Computed values

When chalcopyrite CuBS$_2$ is calculated with PBEsol, the K$_0$ is 128 GPa.
We ran PBEsol on antifluorite dimagnesium carbide and found that its K$_0$ is 95 GPa. When it is measured, the bulk modulus is 87 GPa (cubic).
We ran MACE-MPA-0 (machine-learned potential) on Zr$_4$CuAs (space group P4/mcc) and found that its K$_0$ is 117 GPa.
When BaRhCu2 (space group R3m) is calculated with PBEsol, the K$_0$ is 69 GPa.
We ran PBEsol on AgPSe (space group Pnma) and found that its K$_0$ is 58 GPa.
When TaNb3P4 (space group Cm) is calculated with SevenNet-l3i5 (machine-learned potential), the K$_0$ is 198 GPa.
We ran PBEsol on BaNi$_3$Zn$_2$ (space group P6/mmm) and found that its K$_0$ is 100 GPa.
We ran PBEsol on CaYO$_2$Cl (space group C2/m) and found that its K$_0$ is 63 GPa.
We ran SevenNet-l3i5 (machine-learned potential) on V$_2$CS (space group R-3m) and found that its K$_0$ is 207 GPa.
We ran PET-OMat-S (machine-learned potential) on Hf$_3$ZrCo$_4$Zn$_2$ (space group C2) and found that its K$_0$ is 145 GPa.
When Nb$_2$VIr$_5$ (space group Amm2) is calculated with PBEsol, the K$_0$ is 310 GPa.
When SrH2PbO2Br2 (space group Cm) is calculated with PBEsol, the K$_0$ is 30 GPa.
We ran PBEsol on HfTi$_2$CrC$_4$ (space group C2/m) and found that its K$_0$ is 253 GPa.
When Rh$_2$AsSb (space group P2$_1$/c) is calculated with PET-OMat-S (machine-learned potential), the K$_0$ is 142 GPa.
We ran PET-MAD-S 1.6 (machine-learned potential) on Cu3Au-type TaIr$_3$ and found that its K$_0$ is 273 GPa.
When CdSnPSb (space group Cc) is calculated with PET-OMAD-S (machine-learned potential), the K$_0$ is 51 GPa.